NbCu2Al (P63/mmc) | DFT (r2SCAN) (remark: doubtful) | intrinsic resistivity at 300 K 33 μΩ-cm
HfSn2S3Se3 (P3m1) | rVV10 | lowest zone-center optical phonon frequency (negative if imaginary) 19.58 cm^-1
ZrNbMoCu (F-43m), on the lattice of ZrNbMoIr | hybrid DFT (HSE06) | density of states N(E) averaged over approximately E_F ± 0.2 eV 0.736 states/eV per atom | mean Fermi velocity ⟨v_F⟩ 4.412 10⁵ m/s
hexagonal AgScO2 (P6_3/mmc, No. 194), pressure: 8 GPa | evGW0@r2SCAN | calculated lowest direct band-gap energy E_dir 4.284 eV
Pb2Si3C3 (Pm) | hybrid DFT (HSE06) | average volume per atom 16 Å^3/atom
tetragonal Cu2SrBaS2F2 (P4mm, No. 99), applied [110]–[001] shear of +3.6% | r2SCAN+D4 | strain-induced change in total energy 2.959 meV/atom | shear stress 1.493 GPa
orthorhombic BiAlO4 (Cmmm, No. 65) | DFT (LDA) | average volume per atom 11 Å^3/atom
monoclinic B5N2Sb2As (Cm, No. 8) | r2SCAN+SOC | average volume per atom 12 Å^3/atom